Crystal & Symmetry & Method & Remark & Result \\
\hline
SnPdZr & P6$_{3}$mc, no. 186 & PET-OMAD-S (machine-learned potential) & - & shear modulus (Hill average) 47.59 GPa; Young's modulus (Hill average) 125.2 GPa; energy relative to the F-43m structure 46.24 meV/atom; Poisson's ratio (Hill average) 0.316; longitudinal speed of sound in a polycrystal 4.450 km/s; transverse speed of sound in a polycrystal 2.309 km/s \\
ZnBeMg$_{2}$Se$_{4}$ & I-42m, no. 121 & PET-MAD-S 1.6+D3(BJ) (machine-learned potential) & - & shear modulus (Hill average) 25.40 GPa; Young's modulus (Hill average) 66.51 GPa; elastic constant C11 76.92 GPa; elastic constant C12 47.83 GPa; elastic constant C13 47.06 GPa; elastic constant C33 85.95 GPa \\
LaYV2O8 & I-4m2 & PET-OMat-S (machine-learned potential) & - & shear modulus (Hill average) 39.73 GPa; Young's modulus (Hill average) 106.6 GPa; highest zone-centre vibration of the computed cell 862.2 cm⁻¹; energy of mixing from YVO4 and LaVO4 in the I41/amd structure 15.22 meV/atom; Poisson's ratio (Hill average) 0.342; longitudinal speed of sound in a polycrystal 6.192 km/s \\
ScZrIn & I4mm & MACE-MPA-0 (machine-learned potential) & doubtful: it relaxed to a cell whose proportions differ from the given one's by over 8% & shear modulus (Hill average) 39.73 GPa; Young's modulus (Hill average) 102.0 GPa; elastic constant C11 138.6 GPa; elastic constant C12 25.17 GPa; elastic constant C13 69.99 GPa; elastic constant C33 97.76 GPa \\
AgNi$_{4}$ & R-3m, no. 166 & PET-OMat-S (machine-learned potential) & - & shear modulus (Hill average) 66.39 GPa; Young's modulus (Hill average) 176.1 GPa; elastic constant C11 287.9 GPa; elastic constant C12 132.1 GPa; elastic constant C13 98.34 GPa; elastic constant C33 292.0 GPa \\
AgScSnS4 & Imma & GGA-PBEsol & - & shear modulus (Hill average) 23.28 GPa; Young's modulus (Hill average) 63.23 GPa; Poisson's ratio (Hill average) 0.358; longitudinal speed of sound in a polycrystal 4.901 km/s; transverse speed of sound in a polycrystal 2.304 km/s; elastic Debye temperature 277.1 K \\
ordered Hf$_{0.5}$Ti$_{0.5}$IrZnGa & P-4m2, no. 115 & GGA-PBEsol & - & shear modulus (Hill average) 40.19 GPa; Young's modulus (Hill average) 112.1 GPa; elastic constant C11 250.8 GPa; elastic constant C12 115.5 GPa; elastic constant C13 168.2 GPa; elastic constant C33 195.1 GPa \\
ordered Ba$_{0.5}$Sr$_{0.5}$CdSi$_{0.75}$Ge$_{0.25}$ & I4mm, no. 107 & PET-OMAD-S (machine-learned potential) & - & shear modulus (Hill average) 25.45 GPa; Young's modulus (Hill average) 63.33 GPa; elastic constant C11 79.17 GPa; elastic constant C12 20.94 GPa; elastic constant C13 25.84 GPa; elastic constant C33 67.89 GPa \\
Mo2Co3Cu & P-6m2 & MACE-MPA-0 (machine-learned potential) & - & shear modulus (Hill average) 46.32 GPa; Young's modulus (Hill average) 128.8 GPa; elastic constant C11 258.8 GPa; elastic constant C12 206.2 GPa; elastic constant C13 128.0 GPa; elastic constant C33 322.5 GPa \\
La2CoRh2Ni & C2/m & MACE-MPA-0 (machine-learned potential) & - & shear modulus (Hill average) 29.50 GPa; Young's modulus (Hill average) 81.22 GPa; highest zone-centre vibration of the computed cell 208.2 cm⁻¹; energy of mixing from La2Rh3Ni and La2Co3Ni in the R-3m structure -9.831 meV/atom; Poisson's ratio (Hill average) 0.377; longitudinal speed of sound in a polycrystal 4.005 km/s \\
La2Mn3CoGe4 & C222 & PET-OMat-S (machine-learned potential) & - & shear modulus (Hill average) 46.38 GPa; Young's modulus (Hill average) 117.7 GPa; highest zone-centre vibration of the computed cell 266.7 cm⁻¹; energy of mixing from LaMn2Ge2 and LaCo2Ge2 in the I4/mmm structure 13.23 meV/atom; Poisson's ratio (Hill average) 0.269; longitudinal speed of sound in a polycrystal 4.502 km/s \\
Al$_{4}$PtSi & R-3m, no. 166 & PET-OMat-S (machine-learned potential) & - & shear modulus (Hill average) 38.87 GPa; Young's modulus (Hill average) 102.6 GPa; elastic constant C11 151.8 GPa; elastic constant C12 75.13 GPa; elastic constant C13 62.73 GPa; elastic constant C33 148.9 GPa \\